[PBEsol] AlAgSr2 (P21/m): E_f = -0.20 eV/atom
[rev-vdW-DF2] Bi3Se3O2 (I4/mmm): E_f = -0.77 eV/atom
[MS-PBEl] Sn5Ru6P (Immm) (remark: doubtful: it includes the strain energy of another functional's geometry): E_f = -0.07 eV/atom
[MACE-MPA-0 (machine-learned potential)] Ni7Pd2Fe2Mn (Pmm2): E_f = -0.08 eV/atom
[HSE06+D3(BJ)] AsSe2 (R-3m): E_f = 0.02 eV/atom
[HSE06] Zn6CoLa (P4/mmm) (remark: not the ground state): E_f = -0.17 eV/atom
[PBEsol+SOC] SrAg2SnS4 (I222) (remark: doubtful: it includes the strain energy of another functional's geometry): E_f = -0.73 eV/atom
[PBEsol] Co7Sn (Fm-3m): E_f = 0.12 eV/atom
[r2SCAN] Al2Co5Ti3 (P4/mmm) (remark: doubtful: it includes the strain energy of another functional's geometry): E_f = -0.49 eV/atom
[MS-PBEl] GaCo4Y4 (C2/m): E_f = -0.24 eV/atom
[HSE06] Zn2Hg2CdTe5 (R3m): E_f = -0.46 eV/atom
[PBEsol] Ti2LaNaO6 (P4/mmm): E_f = -3.11 eV/atom
[PET-OMat-S (machine-learned potential)] GaZnMg (I4mm) (remark: doubtful: it relaxed to a cell whose proportions differ from the given one's by over 8%): E_f = -0.04 eV/atom
[mBEEF] Ir2PtNi (P4/mmm): E_f = 0.08 eV/atom
[MACE-MPA-0 (machine-learned potential)] MnMg6As2 (P-62c) (remark: not the ground state): E_f = -0.13 eV/atom
[MACE-MPA-0 (machine-learned potential)] SnMg5STeSe4 (Cm): E_f = -1.01 eV/atom
[r2SCAN] NpNi2Si2 (I4/mmm) (remark: doubtful: the cell isn't fully relaxed): E_f = -0.71 eV/atom
[HSE06] Cd2Pb3S5 (R3m) (remark: doubtful: it includes the strain energy of another functional's geometry): E_f = -0.59 eV/atom
[MACE-MPA-0 (machine-learned potential)] Pt2Pd2Rh (C2/m): E_f = 0.00 eV/atom
[MACE-MPA-0 (machine-learned potential)] Ag2Sb2MnSe6 (C2/m): E_f = -0.25 eV/atom
[PBEsol] Y3GaSe2 (C2/c) (remark: doubtful: it relaxed to a cell whose proportions differ from the given one's by over 8%): E_f = -1.49 eV/atom
[MACE-MPA-0 (machine-learned potential)] CuPdLa2O6 (R-3): E_f = -2.15 eV/atom
[PBEsol] AuMgSrSi2 (I-4m2): E_f = -0.53 eV/atom
[RPA@r2SCAN] ZnMoO2 (R-3m): E_f = -1.29 eV/atom
[MACE-MPA-0 (machine-learned potential)] GaCoPdHf (F-43m): E_f = -0.55 eV/atom
[PBEsol] Co3Zr (Pm-3m): E_f = -0.17 eV/atom
[MACE-MPA-0 (machine-learned potential)] Pd7LuCa2P3 (I-4m2): E_f = -0.94 eV/atom
[RPA@r2SCAN] NaLiZnTe2 (I-4m2) (remark: doubtful: it includes the strain energy of another functional's geometry): E_f = -0.88 eV/atom
[AM05] CuPdTi4 (Cmmm) (remark: doubtful: it includes the strain energy of another functional's geometry): E_f = -0.28 eV/atom
[PBEsol] Mn3Y5Sb8 (R-3m): E_f = -0.52 eV/atom
[r2SCAN+rVV10] Al7NiRh2Pt4 (C2/m) (remark: doubtful: it includes the strain energy of another functional's geometry): E_f = -0.98 eV/atom
[SCAN+rVV10] Ge2MgSSe2 (P-3m1): E_f = -0.59 eV/atom